{"compound": "monoclinic Mg4HgCd3S2Se6", "space_group": "Cm", "method": "PET-OMAD-S (machine-learned potential)", "polycrystalline transverse sound velocity [km/s]": 1.703, "Debye temperature derived from elastic moduli [K]": 192.4}
{"compound": "monoclinic AgPdS4", "space_group": "P2/c", "method": "DFT (PBEsol)", "remark": "without LO-TO splitting", "maximum zone-center phonon frequency (no LO-TO splitting) [cm-1]": 437}
{"compound": "orthorhombic Al4CuAg2 (010)", "space_group": "Imm2", "system": "slab thickness = 9.6 Å", "method": "hybrid DFT (HSE06)", "remark": "doubtful", "electronic density of states near the Fermi level (within about 0.2 eV) [states/eV per atom]": 0.292}
{"compound": "monoclinic Sc4GeTe4", "space_group": "C2/m", "system": "I incorporated on the Te sublattice (4-fold site), site fraction 1/24", "method": "DFT (r2SCAN)", "a [angstrom]": 13.68, "cell length b [angstrom]": 4.075, "cell length c [angstrom]": 10.09, "mean dopant-site bond length (CN = 4) [angstrom]": 3.037, "volumetric strain based on volume per atom [%]": -0.014}